Calculated properties

N on O's site near the interface of amorphous Al2O3 on amorphous InGaZn4O7, 0.3 Å into the amorphous Al2O3 from interface 1, at a site bonded to 1 Al + 1 Ga + 2 Zn
functional: r²SCAN
remark: one site in one model; a metastable level in HSE06; the glass itself may hold the carrier; includes a wider rearrangement of the stack; not converged with the cell's size; the same calculation in HSE06 missed its lab check
trap energy ET − EV for the +1/0 transition, with respect to the a-InGaZn₄O₇ valence band: 0.16 eV

Zn_Hf point defect close to the interface of amorphous HfO₂ on amorphous InGaZn₄O₇, 2.5 Å deep in the a-HfO₂ layer measured from interface 1, bonded to 7 O
functional: TASK
remark: one site in one model; a metastable level in HSE06; involves a charge at which the stack's own anions bond to each other; not converged with the cell's size; the same calculation in HSE06 missed its lab check
trap energy ET − EV for the +2/+1 transition, with respect to the a-InGaZn₄O₇ valence band: 0.93 eV